Ag3CuI4 in P-43m was studied in PET-MAD-S 1.6 (machine-learned potential), where its modulus of rigidity (Hill average) equals 6.41 GPa, its Young's modulus (Voigt–Reuss–Hill average) equals 18.01 GPa, its elastic constant C11 equals 35.94 GPa, its elastic constant C12 equals 28.99 GPa, its elastic constant C44 equals 9.66 GPa and its maximum phonon frequency at Γ (simulation cell) equals 133.5 cm^-1.
Within PET-OMAD-S (machine-learned potential), TeSe3 in Im-3m is found to have a K0 of 74 GPa.